Relaxed structures from a DFT study of Ni on In's site in InAl3P4 (P-43m)

They can include metastable forms and reference structures, such as a clean host or a free molecule. Learned potentials proposed many of the starting structures, and made any amorphous part.

A periodic cell (Al18In5NiP24, charge +2, net moment 1 μB), relaxed in HSE06 with forces of up to 0.13 eV/Å left:
48
Lattice="-5.5794 -5.5794 5.5794 -5.5794 5.5794 5.5794 -5.5794 0 -11.1589" pbc="T T T"
P -7.06 1.49 -7.004
Al -8.369 -2.812 -5.663
In -5.595 -0.004 -5.549
Al -8.368 2.842 -5.526
P -9.832 -4.302 -4.32
P -7.081 -1.501 -4.146
P -12.623 -1.438 -4.112
P -9.692 1.461 -4.139
Al -11.082 2.877 -2.863
Al -11.217 -2.841 -2.839
Al -2.793 -0.063 -2.753
Al -8.367 -0.017 -2.797
Al -5.561 2.768 -2.771
P -7.068 -4.144 -1.502
P -9.696 -1.53 -1.518
P -12.568 1.523 -1.542
P -4.188 -1.45 -1.45
P -7.032 1.433 -1.445
P -9.7 4.152 -1.442
P -15.348 -1.235 -1.304
In -11.128 0.004 -0.078
Al -8.368 -2.824 -0.002
Al -8.365 2.777 -0.004
In -5.602 0.002 0.068
P -1.388 -1.227 1.306
P -12.547 -1.446 1.438
P -9.699 1.435 1.44
P -7.033 4.156 1.439
P -9.671 -4.144 1.494
P -7.034 -1.529 1.511
P -4.169 1.521 1.531
Al -13.941 -0.067 2.747
Al -5.524 -2.845 2.835
Al -8.367 -0.017 2.788
Al -2.805 0.073 2.801
Al -11.177 2.765 2.762
Al -5.648 2.875 2.853
P -9.659 -1.496 4.136
P -4.113 -1.443 4.103
P -7.043 1.463 4.131
P -6.921 -4.302 4.334
In -11.138 0 5.541
Al -8.362 2.846 5.517
In -5.577 0.013 5.574
Ni -5.576 5.538 5.573
Al -8.371 -2.806 5.655
P -9.673 1.492 7.004
Al -8.35 0.067 8.351

A periodic cell (Al18In5NiP24, charge +1, net moment 2 μB), relaxed in HSE06:
48
Lattice="-5.5794 -5.5794 5.5794 -5.5794 5.5794 5.5794 -5.5794 0 -11.1589" pbc="T T T"
P -7.077 1.489 -7.001
Ni -11.146 -5.564 -5.586
Al -8.399 -2.846 -5.629
In -5.613 -0.005 -5.562
Al -8.4 2.869 -5.55
P -9.816 -4.296 -4.221
P -12.608 -1.46 -4.123
P -7.082 -1.507 -4.144
P -9.7 1.475 -4.134
Al -11.195 -2.845 -2.814
Al -8.373 -0.011 -2.803
Al -2.791 -0.031 -2.791
Al -5.57 2.778 -2.781
Al -11.113 2.873 -2.843
P -7.039 -4.137 -1.472
P -9.7 -1.506 -1.5
P -4.157 -1.443 -1.465
P -7.035 1.434 -1.451
P -12.583 1.5 -1.519
P -15.374 -1.254 -1.357
P -9.704 4.144 -1.438
In -11.139 -0.001 -0.05
Al -8.37 -2.814 -0.002
In -5.596 -0.01 0.043
Al -8.364 2.783 -0.003
P -1.366 -1.237 1.343
P -9.695 1.437 1.446
P -7.025 4.147 1.432
P -9.699 -4.14 1.468
P -7.035 -1.513 1.5
P -12.583 -1.438 1.454
P -4.159 1.492 1.504
Al -5.541 -2.855 2.817
Al -13.944 -0.028 2.785
Al -8.363 -0.012 2.797
Al -2.804 0.05 2.803
Al -11.168 2.773 2.772
Al -5.611 2.869 2.829
P -9.655 -1.505 4.137
P -4.126 -1.461 4.116
P -7.031 1.475 4.123
P -6.942 -4.306 4.242
Al -8.334 2.869 5.531
Al -8.342 -2.843 5.624
In -11.12 -0.001 5.552
In -5.579 0.015 5.576
P -9.654 1.491 7.001
Al -8.352 0.037 8.348

A periodic cell (Al18In5NiP24, charge -1, net moment 2 μB), relaxed in HSE06:
48
Lattice="-5.5794 -5.5794 5.5794 -5.5794 5.5794 5.5794 -5.5794 0 -11.1589" pbc="T T T"
P -7.043 1.467 -7.025
Al -8.43 -2.843 -5.572
In -11.152 0 -5.584
In -5.589 0.001 -5.574
Al -8.393 2.846 -5.61
P -9.839 -4.246 -4.255
P -7.06 -1.472 -4.138
P -9.708 1.483 -4.138
Al -11.152 -2.844 -2.848
Al -5.587 -2.784 -2.791
Al -8.378 0.009 -2.804
Al -11.183 2.85 -2.828
Al -2.733 0.029 -2.736
P -7.05 -4.133 -1.474
P -9.707 -1.477 -1.486
P -4.126 -1.442 -1.459
P -12.611 1.48 -1.478
P -9.702 4.138 -1.457
P -7.029 1.449 -1.45
Al -8.368 -2.788 -0.002
In -11.165 -0.003 -0.038
In -5.574 -0.005 0.027
Al -8.367 2.801 -0.001
P -1.403 -1.331 1.398
P -9.712 1.448 1.443
P -7.028 4.145 1.448
P -9.687 -4.133 1.471
P -7.031 -1.475 1.483
P -12.611 -1.44 1.452
P -4.132 1.474 1.472
Al -14.004 0.031 2.731
Al -11.152 -2.782 2.786
Al -5.587 -2.847 2.843
Al -8.36 0.012 2.8
Al -2.779 0 2.78
Al -5.555 2.847 2.819
P -9.673 -1.475 4.131
P -4.122 -1.453 4.118
P -7.024 1.48 4.135
P -6.907 -4.244 4.254
Al -8.312 -2.843 5.572
In -11.139 0.006 5.565
Al -8.338 2.849 5.604
Ni -5.573 5.47 5.567
P -7.031 -1.449 7.029
P -9.687 1.47 7.023
Al -8.374 -0.003 8.372
P -9.745 -1.345 9.746

A periodic cell (Al18In5NiP24, charge -2, net moment 1 μB), relaxed in HSE06 with forces of up to 0.12 eV/Å left:
48
Lattice="-5.5794 -5.5794 5.5794 -5.5794 5.5794 5.5794 -5.5794 0 -11.1589" pbc="T T T"
P -9.693 -1.455 -7.042
P -7.047 1.471 -7.042
Al -8.417 -2.838 -5.555
In -11.151 0 -5.584
In -5.585 0.018 -5.592
Al -8.424 2.855 -5.643
P -9.794 -4.2 -4.218
P -12.61 -1.453 -4.125
P -7.038 -1.453 -4.136
P -9.701 1.483 -4.132
Al -11.214 2.856 -2.857
Al -11.129 -2.837 -2.844
Al -5.576 -2.768 -2.782
Al -8.371 0.016 -2.802
Al -2.719 0.049 -2.735
P -7.033 -4.125 -1.463
P -9.703 -1.453 -1.468
P -4.103 -1.446 -1.456
P -12.616 1.475 -1.478
P -7.025 1.463 -1.452
P -9.708 4.135 -1.475
Al -8.361 -2.776 0
Ni -16.689 -0.002 0.026
In -11.171 0.014 -0.023
In -5.557 0.002 0.018
Al -8.368 2.817 -0.005
P -1.356 -1.323 1.334
P -12.627 -1.442 1.445
P -9.687 -4.123 1.464
P -7.019 -1.464 1.474
P -9.701 1.463 1.451
P -4.11 1.468 1.463
P -7.024 4.128 1.462
Al -2.74 -0.039 2.741
Al -14 0.056 2.734
Al -11.153 -2.768 2.775
Al -8.357 0.008 2.799
Al -5.524 2.84 2.835
Al -5.599 -2.856 2.856
P -9.681 -1.468 4.133
P -7.029 1.475 4.124
P -6.903 -4.255 4.243
Al -8.29 -2.856 5.548
In -11.137 0.008 5.587
Al -8.312 2.845 5.629
P -9.684 1.467 7.038
Al -8.407 -0.039 8.409
P -9.813 -1.331 9.788

A periodic cell (Al18In5NiP24, charge +3), relaxed in HSE06:
48
Lattice="-5.5794 -5.5794 5.5794 -5.5794 5.5794 5.5794 -5.5794 0 -11.1589" pbc="T T T"
P -7.076 1.492 -6.996
Al -8.376 -2.803 -5.675
In -5.611 -0.013 -5.546
Al -8.399 2.826 -5.499
P -9.861 -4.313 -4.314
P -7.094 -1.515 -4.144
P -9.705 1.43 -4.132
Al -11.242 -2.818 -2.812
Al -2.807 -0.082 -2.783
Al -8.37 -0.037 -2.791
Al -5.575 2.748 -2.776
Al -11.075 2.84 -2.845
P -7.076 -4.153 -1.51
P -9.697 -1.539 -1.512
P -4.192 -1.453 -1.459
P -7.045 1.424 -1.453
P -12.586 1.506 -1.53
P -9.717 4.142 -1.438
P -15.442 -1.256 -1.279
In -11.137 -0.016 -0.08
Al -8.377 -2.843 -0.008
Ni -0.018 0.009 0.003
Al -8.379 2.762 -0.013
In -5.614 -0.012 0.055
P -1.339 -1.271 1.277
P -12.564 -1.45 1.437
P -9.706 1.426 1.436
P -7.043 4.143 1.419
P -9.683 -4.151 1.488
P -7.05 -1.536 1.489
P -4.173 1.51 1.518
Al -5.521 -2.82 2.792
Al -13.95 -0.085 2.762
Al -8.385 -0.043 2.767
Al -2.79 0.083 2.783
Al -11.185 2.748 2.754
Al -5.689 2.841 2.825
P -9.662 -1.521 4.121
P -4.108 -1.443 4.08
P -7.059 1.43 4.113
P -6.898 -4.317 4.303
In -11.142 -0.019 5.522
Al -8.362 2.823 5.483
In -5.589 -0.001 5.567
Al -8.377 -2.804 5.661
P -9.689 1.486 6.983
P -7.071 -1.433 7.062
Al -8.389 0.084 8.359

A periodic cell (Al18In5NiP24, charge -3), relaxed in HSE06:
48
Lattice="-5.5794 -5.5794 5.5794 -5.5794 5.5794 5.5794 -5.5794 0 -11.1589" pbc="T T T"
Al -8.277 -0.064 -8.459
P -7.045 1.475 -7.068
Al -8.439 2.868 -5.673
In -5.59 0.021 -5.61
Al -8.461 -2.865 -5.54
P -9.872 -4.28 -4.297
P -12.426 4.304 -4.306
P -7.043 -1.455 -4.143
P -9.703 1.489 -4.142
Al -11.111 -2.861 -2.889
Al -11.237 2.864 -2.876
Al -5.57 -2.759 -2.785
Al -8.375 0.021 -2.814
Al -2.69 0.077 -2.715
P -7.033 -4.121 -1.471
P -9.706 -1.453 -1.478
P -4.082 -1.444 -1.458
P -12.639 1.478 -1.48
P -7.025 1.465 -1.455
P -9.706 4.135 -1.49
Al -8.358 -2.767 -0.007
In -11.188 0.012 -0.036
In -5.532 0.014 0.016
Al -8.364 2.832 -0.008
P -12.637 -1.443 1.443
P -9.7 1.464 1.44
P -9.687 -4.121 1.453
P -7.011 -1.451 1.463
P -4.081 1.478 1.462
P -7.017 4.133 1.471
Al -14.031 0.078 2.696
Al -11.152 -2.762 2.767
Al -8.346 0.02 2.796
Al -5.61 -2.864 2.872
Al -5.485 2.865 2.856
P -9.682 -1.454 4.124
P -4.099 -1.455 4.099
P -7.017 1.488 4.122
P -6.851 -4.281 4.28
Al -8.262 -2.863 5.521
Ni -5.568 -5.567 5.566
In -11.132 0.021 5.592
In -5.571 -0.018 5.569
Al -8.277 2.868 5.656
P -7.043 -1.456 7.04
P -9.674 1.476 7.048
Al -8.443 -0.062 8.44
P -9.869 -1.28 9.864

A periodic cell (Al18In5NiP24, charge +1), relaxed in HSE06:
48
Lattice="-5.5794 -5.5794 5.5794 -5.5794 5.5794 5.5794 -5.5794 0 -11.1589" pbc="T T T"
P -7.053 1.482 -7.021
Al -8.381 -2.841 -5.657
In -5.589 -0.001 -5.558
Al -8.351 2.861 -5.564
P -9.844 -4.35 -4.394
P -7.083 -1.497 -4.158
P -12.594 -1.457 -4.135
P -9.689 1.494 -4.149
Al -11.184 -2.893 -2.888
Al -11.116 2.926 -2.899
Al -8.375 -0.006 -2.808
Al -13.878 0.058 -2.838
Al -5.555 2.774 -2.771
Al -2.775 -0.046 -2.717
P -12.549 1.537 -1.557
P -7.074 -4.148 -1.508
P -9.701 -1.538 -1.533
P -9.697 4.154 -1.459
P -4.192 -1.449 -1.446
P -7.034 1.435 -1.443
P -15.256 -1.183 -1.341
In -11.126 0.006 -0.091
Al -8.367 -2.817 -0.002
Al -8.366 2.789 -0.002
In -5.604 0.003 0.081
P -1.469 -1.164 1.334
P -12.541 -1.444 1.436
P -9.699 1.437 1.44
P -9.665 -4.149 1.5
P -7.029 -1.538 1.527
P -4.188 1.537 1.549
P -7.038 4.157 1.456
Al -13.961 -0.05 2.711
Al -8.358 -0.007 2.8
Al -2.856 0.063 2.832
Al -11.184 2.773 2.763
Al -5.554 -2.895 2.884
Al -5.617 2.924 2.89
P -9.659 -1.491 4.148
P -4.142 -1.459 4.127
P -7.048 1.497 4.142
P -6.909 -4.344 4.401
Al -8.363 -2.832 5.649
In -11.146 0.005 5.553
In -5.578 0.029 5.574
Al -8.376 2.868 5.56
Ni -5.576 5.393 5.564
P -9.68 1.485 7.019

A periodic cell (Al18In5NiP24, charge +1), relaxed in HSE06:
48
Lattice="-5.5794 -5.5794 5.5794 -5.5794 5.5794 5.5794 -5.5794 0 -11.1589" pbc="T T T"
P -7.047 1.475 -7.022
Al -8.38 -2.833 -5.645
In -5.585 -0.007 -5.567
Al -8.34 2.857 -5.563
P -9.796 -4.325 -4.333
P -7.073 -1.489 -4.161
P -9.684 1.489 -4.153
P -12.596 -1.453 -4.134
Al -11.179 -2.873 -2.871
Al -11.105 2.896 -2.869
Al -5.606 -2.8 -2.812
Al -8.363 -0.001 -2.809
Al -13.892 0.055 -2.829
Al -2.796 -0.027 -2.738
P -7.053 -4.141 -1.487
P -9.691 -1.522 -1.53
P -4.188 -1.444 -1.453
P -12.555 1.519 -1.537
P -9.688 4.157 -1.461
P -15.266 -1.239 -1.358
P -7.032 1.445 -1.443
In -11.12 -0.001 -0.08
Al -8.368 -2.814 -0.002
Al -8.367 2.79 -0.001
In -5.611 -0.003 0.068
P -12.544 -1.438 1.442
P -1.467 -1.231 1.355
P -9.703 1.445 1.442
P -9.685 -4.142 1.481
P -7.041 -1.518 1.521
P -4.184 1.52 1.53
P -7.046 4.163 1.455
Al -13.939 -0.031 2.734
Al -11.134 -2.799 2.804
Al -8.371 -0.002 2.803
Al -2.843 0.06 2.822
Al -5.563 -2.874 2.864
Al -5.63 2.896 2.862
P -4.14 -1.457 4.124
P -7.051 1.49 4.147
P -9.664 -1.489 4.152
P -6.946 -4.326 4.339
Al -8.358 -2.832 5.636
In -11.147 -0.003 5.558
In -5.577 0.028 5.574
Al -8.39 2.859 5.557
Ni -5.576 5.421 5.572
P -9.689 1.477 7.021

A periodic cell (Al18In5NiP24, charge +2, net moment 1 μB), relaxed in DD-RSH-CAM:
48
Lattice="-5.5794 -5.5794 5.5794 -5.5794 5.5794 5.5794 -5.5794 0 -11.1589" pbc="T T T"
Al -8.356 0.037 -8.359
P -7.027 1.479 -7.022
Al -8.39 -2.791 -5.612
In -5.581 -0.007 -5.551
Al -8.344 2.791 -5.525
P -9.77 -4.183 -4.185
P -7.065 -1.475 -4.13
P -12.61 -1.447 -4.123
P -9.703 1.46 -4.127
Al -11.172 -2.796 -2.805
Al -5.603 -2.797 -2.797
Al -8.37 -0.005 -2.794
Al -2.794 -0.021 -2.756
Al -11.102 2.84 -2.812
Al -5.581 2.78 -2.775
P -7.061 -4.129 -1.477
P -9.686 -1.48 -1.476
P -4.161 -1.446 -1.451
P -12.609 1.507 -1.503
P -7.045 1.45 -1.444
P -9.699 4.142 -1.437
Ni -16.648 -0.068 -0.074
Al -8.372 -2.809 0.009
In -11.142 0.01 -0.044
In -5.606 -0.005 0.032
Al -8.374 2.784 0.003
P -1.41 -1.352 1.388
P -7.059 4.157 1.442
P -9.692 -4.126 1.486
P -7.045 -1.488 1.493
P -12.582 -1.43 1.451
P -9.713 1.46 1.456
P -4.132 1.488 1.497
Al -5.553 -2.808 2.818
Al -13.963 -0.03 2.772
Al -8.383 -0.009 2.79
Al -5.671 2.804 2.779
P -9.691 -1.47 4.126
P -4.115 -1.44 4.104
P -7.053 1.455 4.127
P -6.987 -4.2 4.232
Al -8.362 2.832 5.538
Al -8.37 -2.788 5.611
In -11.152 0.001 5.563
In -5.574 0.012 5.566
P -9.693 1.49 7.018
Al -8.344 0.047 8.33
P -9.655 -1.495 9.65

A periodic cell (Al18In5NiP24, charge -1, net moment 2 μB), relaxed in DD-RSH-CAM:
48
Lattice="-5.5794 -5.5794 5.5794 -5.5794 5.5794 5.5794 -5.5794 0 -11.1589" pbc="T T T"
P -7.04 1.463 -7.032
Al -8.418 -2.829 -5.566
In -11.152 0 -5.584
In -5.58 0.001 -5.582
Al -8.389 2.823 -5.607
P -9.804 -4.199 -4.215
P -7.05 -1.466 -4.137
P -9.7 1.47 -4.129
Al -11.149 -2.825 -2.834
Al -5.587 -2.78 -2.786
Al -13.954 -0.002 -2.781
Al -8.37 0.005 -2.798
Al -11.183 2.829 -2.825
Al -2.739 0.033 -2.745
P -7.052 -4.129 -1.47
P -9.706 -1.467 -1.476
P -4.114 -1.45 -1.461
P -12.611 1.477 -1.467
P -7.03 1.459 -1.456
P -9.701 4.128 -1.466
Al -8.367 -2.782 -0.002
In -11.168 -0.004 -0.021
In -5.572 -0.006 0.01
Al -8.369 2.801 -0.001
P -1.417 -1.373 1.415
P -9.711 1.458 1.449
P -9.683 -4.128 1.467
P -7.03 -1.466 1.475
P -12.621 -1.448 1.457
P -4.131 1.47 1.461
P -7.032 4.134 1.455
Al -13.998 0.035 2.739
Al -11.151 -2.781 2.781
Al -5.59 -2.831 2.831
Al -8.367 0.008 2.792
Al -2.779 -0.002 2.774
Al -5.559 2.823 2.813
P -9.685 -1.467 4.129
P -4.118 -1.453 4.116
P -7.034 1.467 4.127
P -6.944 -4.197 4.218
Al -8.325 -2.826 5.567
In -11.148 0.005 5.574
Al -8.339 2.83 5.604
Ni -5.57 5.499 5.564
P -7.035 -1.447 7.032
P -9.69 1.468 7.029
P -9.727 -1.395 9.726

A periodic cell (Al18In5NiP24, charge -2, net moment 1 μB), relaxed in DD-RSH-CAM:
48
Lattice="-5.5794 -5.5794 5.5794 -5.5794 5.5794 5.5794 -5.5794 0 -11.1589" pbc="T T T"
Al -8.314 -0.037 -8.42
P -7.039 1.472 -7.051
P -9.684 -1.453 -7.048
In -11.151 -0.011 -5.584
In -5.578 0.016 -5.598
Al -8.415 2.841 -5.643
Al -8.418 -2.829 -5.55
P -9.789 -4.19 -4.214
P -12.619 -1.45 -4.117
P -7.036 -1.446 -4.135
P -9.704 1.481 -4.132
Al -11.126 -2.829 -2.847
Al -5.577 -2.768 -2.784
Al -8.375 0.017 -2.803
Al -11.215 2.844 -2.845
Al -2.723 0.053 -2.732
P -7.033 -4.122 -1.458
P -9.705 -1.45 -1.465
P -4.099 -1.453 -1.458
P -12.627 1.476 -1.47
P -7.026 1.461 -1.455
P -9.7 4.133 -1.48
Al -8.363 -2.773 0
Ni -16.679 -0.023 0.028
In -11.176 0.013 -0.018
In -5.549 0.005 0.012
Al -8.366 2.816 -0.006
P -12.631 -1.446 1.449
P -1.366 -1.35 1.352
P -9.688 -4.122 1.462
P -7.017 -1.458 1.468
P -9.701 1.464 1.452
P -4.103 1.471 1.463
P -7.032 4.129 1.467
Al -13.996 0.061 2.733
Al -11.155 -2.769 2.777
Al -8.354 0.011 2.795
Al -5.525 2.834 2.83
Al -5.6 -2.842 2.853
P -9.685 -1.459 4.126
P -7.026 1.473 4.125
P -6.92 -4.223 4.231
Al -8.299 -2.839 5.545
In -11.141 0.007 5.592
Al -8.315 2.836 5.63
P -9.687 1.47 7.043
Al -8.412 -0.037 8.412
P -9.793 -1.361 9.777

A periodic cell (Al18In5NiP24, charge +3), relaxed in DD-RSH-CAM:
48
Lattice="-5.5794 -5.5794 5.5794 -5.5794 5.5794 5.5794 -5.5794 0 -11.1589" pbc="T T T"
P -7.085 1.484 -7.042
Al -8.358 -2.817 -5.657
Ni -11.169 -5.466 -5.562
In -5.612 -0.01 -5.601
Al -8.394 2.829 -5.554
P -9.691 -4.255 -4.213
P -7.066 -1.49 -4.158
P -9.695 1.455 -4.14
Al -11.103 2.859 -2.872
Al -11.187 -2.856 -2.835
Al -8.372 -0.053 -2.809
Al -2.847 -0.06 -2.813
Al -5.571 2.752 -2.791
P -7.044 -4.138 -1.475
P -9.698 -1.52 -1.506
P -4.183 -1.449 -1.456
P -7.06 1.443 -1.474
P -12.583 1.508 -1.548
P -9.706 4.139 -1.462
P -15.426 -1.283 -1.282
In -11.143 -0.018 -0.078
Al -8.374 -2.829 -0.008
Al -8.38 2.775 -0.017
In -5.609 -0.019 0.053
P -1.374 -1.31 1.278
P -9.711 -4.139 1.449
P -12.569 -1.45 1.431
P -7.06 4.14 1.436
P -7.048 -1.521 1.491
P -9.691 1.449 1.456
P -4.179 1.507 1.534
Al -5.572 -2.864 2.822
Al -13.903 -0.074 2.791
Al -8.385 -0.059 2.785
Al -2.793 0.009 2.759
Al -11.186 2.76 2.763
Al -5.669 2.86 2.847
P -9.685 -1.507 4.133
P -4.125 -1.471 4.089
P -7.069 1.455 4.12
P -7.039 -4.289 4.218
Al -8.379 2.818 5.533
Al -8.387 -2.834 5.638
In -11.137 -0.025 5.572
In -5.595 -0.024 5.569
P -9.687 1.472 7.025
P -7.06 -1.466 7.056
Al -8.391 0.01 8.391

A periodic cell (Al18In5NiP24, charge +3), relaxed in DD-RSH-CAM:
48
Lattice="-5.5794 -5.5794 5.5794 -5.5794 5.5794 5.5794 -5.5794 0 -11.1589" pbc="T T T"
P -7.092 1.475 -7.034
Ni -11.156 -5.462 -5.571
Al -8.359 -2.807 -5.637
In -5.608 -0.007 -5.592
Al -8.393 2.818 -5.542
P -9.681 -4.151 -4.106
P -7.055 -1.492 -4.147
P -9.697 1.443 -4.133
Al -11.216 -2.809 -2.791
Al -8.372 -0.058 -2.807
Al -2.831 -0.059 -2.825
Al -11.111 2.816 -2.834
Al -5.587 2.76 -2.791
P -7.034 -4.134 -1.469
P -9.7 -1.504 -1.482
P -4.166 -1.457 -1.471
P -7.07 1.443 -1.472
P -12.592 1.486 -1.506
P -9.717 4.128 -1.452
Al -8.378 -2.837 -0.01
In -11.148 -0.022 -0.034
In -5.607 -0.026 0.013
Al -8.381 2.777 -0.009
P -12.595 -1.455 1.448
P -1.418 -1.391 1.379
P -7.045 4.13 1.429
P -9.721 -4.134 1.452
P -7.054 -1.508 1.466
P -9.69 1.444 1.456
P -4.172 1.487 1.488
Al -5.547 -2.82 2.779
Al -13.922 -0.062 2.81
Al -8.387 -0.061 2.785
Al -2.812 0.017 2.77
Al -11.177 2.762 2.767
Al -5.657 2.816 2.812
P -7.06 -4.18 4.114
P -9.699 -1.503 4.122
P -4.12 -1.469 4.103
P -7.066 1.44 4.114
P -4.201 4.193 4.179
Al -8.372 2.813 5.521
Al -8.391 -2.815 5.617
In -11.141 -0.017 5.566
In -5.589 -0.027 5.569
P -7.062 -1.464 7.038
P -9.674 1.472 7.016
Al -8.373 0.018 8.368

A periodic cell (Al18In5NiP24, charge -3), relaxed in DD-RSH-CAM:
48
Lattice="-5.5794 -5.5794 5.5794 -5.5794 5.5794 5.5794 -5.5794 0 -11.1589" pbc="T T T"
P -7.048 1.475 -7.072
Al -8.439 2.868 -5.676
In -5.589 0.02 -5.611
Al -8.462 -2.864 -5.538
P -9.873 -4.278 -4.296
P -12.424 4.3 -4.306
P -7.045 -1.456 -4.141
P -9.701 1.492 -4.141
Al -11.111 -2.86 -2.888
Al -11.238 2.862 -2.874
Al -5.57 -2.758 -2.784
Al -8.376 0.021 -2.814
Al -2.689 0.081 -2.715
P -7.034 -4.119 -1.472
P -9.704 -1.454 -1.48
P -4.077 -1.446 -1.46
P -12.643 1.479 -1.48
P -7.027 1.468 -1.457
P -9.703 4.133 -1.495
Al -8.358 -2.766 -0.007
In -11.188 0.012 -0.036
In -5.532 0.013 0.015
Al -8.364 2.833 -0.008
P -12.641 -1.444 1.444
P -9.699 1.466 1.442
P -9.687 -4.119 1.454
P -7.013 -1.451 1.464
P -4.077 1.478 1.462
P -7.02 4.132 1.475
Al -2.695 -0.067 2.697
Al -14.032 0.082 2.696
Al -11.153 -2.761 2.767
Al -8.346 0.021 2.797
Al -5.61 -2.863 2.871
Al -5.483 2.863 2.854
P -9.68 -1.457 4.122
P -4.095 -1.458 4.096
P -7.018 1.492 4.122
P -6.85 -4.278 4.279
Al -8.26 -2.863 5.519
Ni -5.568 -5.567 5.567
In -11.132 0.02 5.593
In -5.57 -0.019 5.569
Al -8.278 2.868 5.659
P -7.046 -1.457 7.042
P -9.672 1.476 7.053
Al -8.445 -0.066 8.443
P -9.872 -1.283 9.865

A periodic cell (Al18In5NiP24, charge +1), relaxed in DD-RSH-CAM:
48
Lattice="-5.5794 -5.5794 5.5794 -5.5794 5.5794 5.5794 -5.5794 0 -11.1589" pbc="T T T"
P -7.038 1.471 -7.026
Al -8.39 -2.82 -5.649
In -5.588 -0.007 -5.567
Al -8.346 2.847 -5.587
P -9.801 -4.273 -4.313
P -7.073 -1.491 -4.151
P -12.587 -1.45 -4.131
P -9.685 1.496 -4.148
Al -11.165 -2.86 -2.856
Al -11.121 2.882 -2.861
Al -5.603 -2.801 -2.806
Al -8.366 0.003 -2.809
Al -2.78 -0.033 -2.735
P -7.068 -4.143 -1.495
P -9.693 -1.504 -1.518
P -4.172 -1.454 -1.453
P -12.58 1.509 -1.533
P -9.695 4.147 -1.463
P -15.243 -1.273 -1.393
P -7.03 1.452 -1.447
In -11.13 0.004 -0.067
Al -8.366 -2.8 -0.001
Al -8.367 2.789 -0.003
In -5.6 0.001 0.054
P -12.561 -1.448 1.442
P -1.491 -1.263 1.387
P -9.702 1.453 1.445
P -9.67 -4.143 1.488
P -7.035 -1.503 1.514
P -4.161 1.51 1.529
P -7.039 4.152 1.457
Al -13.955 -0.035 2.729
Al -11.136 -2.8 2.796
Al -8.367 0.003 2.803
Al -2.834 0.043 2.834
Al -5.573 -2.863 2.852
Al -5.616 2.881 2.853
P -9.664 -1.491 4.141
P -4.149 -1.453 4.123
P -7.052 1.497 4.142
P -6.944 -4.272 4.317
Al -8.349 -2.819 5.644
In -11.145 -0.006 5.557
In -5.578 0.034 5.575
Al -8.386 2.849 5.581
Ni -5.575 5.401 5.57
P -9.696 1.472 7.022
Al -8.323 0.037 8.318

A periodic cell (Al18In5NiP24, charge +1), relaxed in DD-RSH-CAM:
48
Lattice="-5.5794 -5.5794 5.5794 -5.5794 5.5794 5.5794 -5.5794 0 -11.1589" pbc="T T T"
P -7.042 1.469 -7.015
Al -8.371 -2.805 -5.63
In -5.575 -0.008 -5.574
Al -8.37 2.835 -5.583
P -9.747 -4.181 -4.194
P -7.061 -1.477 -4.141
P -9.698 1.485 -4.141
Al -11.198 -2.817 -2.818
Al -8.376 0.004 -2.81
Al -2.788 -0.035 -2.764
Al -5.571 2.781 -2.779
Al -11.136 2.851 -2.833
P -7.055 -4.13 -1.484
P -9.696 -1.491 -1.495
P -4.155 -1.462 -1.457
P -7.036 1.439 -1.452
P -12.591 1.488 -1.509
P -9.692 4.129 -1.455
P -15.255 -1.342 -1.443
Al -8.37 -2.805 -0.002
In -11.147 0.002 -0.041
In -5.586 -0.005 0.033
Al -8.363 2.782 -0.001
P -12.583 -1.456 1.446
P -1.476 -1.329 1.437
P -9.696 1.442 1.448
P -9.685 -4.132 1.479
P -7.038 -1.495 1.492
P -4.149 1.485 1.497
P -7.037 4.136 1.452
Al -5.543 -2.825 2.82
Al -13.948 -0.039 2.761
Al -8.359 0.004 2.804
Al -2.819 0.038 2.821
Al -11.169 2.778 2.77
Al -5.59 2.852 2.825
P -9.678 -1.473 4.131
P -4.132 -1.448 4.126
P -7.035 1.487 4.133
P -7.002 -4.187 4.211
Al -8.372 -2.801 5.621
In -11.155 -0.002 5.565
In -5.578 0.022 5.575
Al -8.363 2.837 5.569
Ni -5.566 5.433 5.56
P -7.025 -1.446 7.022
P -9.69 1.473 7.015
Al -8.338 0.028 8.332

A periodic cell (Al18In5NiP24, net moment 3 μB), relaxed in HSE06 with forces of up to 0.14 eV/Å left:
48
Lattice="-5.5794 -5.5794 5.5794 -5.5794 5.5794 5.5794 -5.5794 0 -11.1589" pbc="T T T"
Al -8.33 0.016 -8.399
P -7.051 1.479 -7.021
Al -8.404 -2.823 -5.601
In -5.593 0.002 -5.57
Al -8.406 2.836 -5.576
P -9.823 -4.238 -4.25
P -7.061 -1.479 -4.137
P -9.701 1.456 -4.129
Al -11.174 -2.826 -2.831
Al -8.371 -0.008 -2.793
Al -2.755 -0.007 -2.753
Al -11.149 2.836 -2.834
Al -5.573 2.785 -2.788
P -7.049 -4.139 -1.479
P -9.705 -1.49 -1.483
P -4.134 -1.452 -1.455
P -12.608 1.482 -1.49
P -9.706 4.138 -1.456
P -7.03 1.443 -1.448
P -15.398 -1.322 -1.336
Al -8.366 -2.803 -0.002
In -11.156 -0.001 -0.041
In -5.575 -0.002 0.031
Al -8.368 2.794 -0.004
P -1.34 -1.325 1.335
P -12.6 -1.448 1.446
P -9.705 1.445 1.443
P -7.028 4.138 1.447
P -9.685 -4.137 1.474
P -7.027 -1.488 1.479
P -4.132 1.482 1.488
Al -13.982 -0.003 2.744
Al -5.554 -2.826 2.821
Al -8.365 -0.007 2.787
Al -11.165 2.785 2.78
Al -5.585 2.841 2.831
P -9.673 -1.483 4.129
P -4.105 -1.442 4.102
P -7.033 1.456 4.121
P -6.926 -4.226 4.234
Ni -5.581 -5.571 5.578
Al -8.335 -2.821 5.602
In -11.14 0 5.56
In -5.578 -0.002 5.575
Al -8.327 2.835 5.57
P -9.682 1.476 7.013
P -7.051 -1.44 7.051
Al -8.404 0.015 8.395
